DFT results

C at the Σ5 (310)[001] symmetric tilt grain boundary in fcc Cu (with 1.24 solute atoms per square nanometre) was studied in RPBE (remark: the same calculation in r2SCAN missed its lab check), where its energy change on moving the solute from its most stable bulk Cu site to the most stable segregation site (negative if bound) equals -0.72 eV.